Simulation summary

- KYCu₂O₄ (Amm2): PBEsol lattice constant a 3.836 Å, lattice constant b 3.461 Å, lattice constant c 15.88 Å, density 5.027 g/cm³, mean distance to the nearest neighbour 1.981 Å
- vacancy-ordered double perovskite cesium tin(IV) chloride, (110) plane strained biaxially by -2%: PET-OMAD-S (machine-learned potential) lowest optical phonon at the zone centre (negative if imaginary) 40.12 cm⁻¹